Calculated properties

magnesium platinum antimonide (Mg2Pt8Sb) (P4/mmm) | DFT-r2SCAN | hyperbolic window width: 0.00 eV | average interband contribution to Im(ε) in the 800–2500 nm range: 44
intermetallic ZrNb4 (C2/m) | DFT-r2SCAN | hyperbolic window width: 0.00 eV | average interband contribution to Im(ε) in the 800–2500 nm range: 45
V4SiC2 (Cmcm) | DFT-r2SCAN | hyperbolic window width: 0.00 eV | average interband contribution to Im(ε) in the 800–2500 nm range: 45
La6Ge2Si (Immm) | DFT-r2SCAN | hyperbolic window width: 0.00 eV | average interband contribution to Im(ε) in the 800–2500 nm range: 38